Within r2SCAN+SOC, CsAsF4 [C2] is found to have a theoretical smallest direct gap of 5.294 eV.